Within r²SCAN, the interface between Al- and Al2-terminated θ-CuAl2(110) slabs with 11.5 interfacial Cl atoms per nm² (written bottom/top, parallel close-packed rows) (remark: an idealized interface; a lower structure may exist) is found to have a shortest Cl-Al distance of 2.12 Å and a shortest Cl-Cu distance of 3.57 Å.